Crystal; Case; Theory; Remark; Work function of the bare surface [eV]
clean Ir(111); ordered monolayer of the alcohol C12H26O (R-OH → RO* + ½ H2, R = dodecyl), 4.49 molecules/nm², 2 per cell; optB88-vdW on rev-vdW-DF2 geometries; "not checked against measurements; noisy by about 0.05 eV"; 5.77
clean Al(111); ordered monolayer of the thiol C6H6S (R-SH → RS* + ½ H2, R = phenyl), 4.84 molecules/nm², 2 per cell; BEEF-vdW on rev-vdW-DF2 geometries; not checked against measurements; 4.28
bare Ta(110); ordered monolayer of the alkyne C10H18 (R-C≡CH → RCC* + ½ H2, R = octyl), 3.72 molecules per nm², 2 per cell; optB88-vdW on rev-vdW-DF2 geometries; "not checked against measurements; noisy by about 0.05 eV"; 4.99